{"compound": "RbAlPH", "space_group": "P63mc", "method": "DFT (LDA)", "remark": "doubtful: it includes the strain energy of another functional's geometry", "enthalpy of formation [eV per atom]": -0.53}
{"compound": "PdZrMoSe6", "space_group": "Cm", "system": "isolated sheet, 2 ML", "method": "HSEsol", "remark": "doubtful", "E_vac − EF [eV]": 5.82}
{"compound": "Ti2Pd2InGa", "space_group": "P-6m2", "method": "HISS", "DOS near EF (about ±0.4 eV) [states/eV per atom]": 0.471}
{"compound": "Na2LiCa6N3Te3", "space_group": "C2/m", "method": "DFT-r2SCAN", "hole effective mass (harmonic mean over directions) [m0]": 0.449, "alloy formation enthalpy from the P4/mmm parent compounds LiCa2NTe and NaCa2NTe [meV/atom]": 0.866}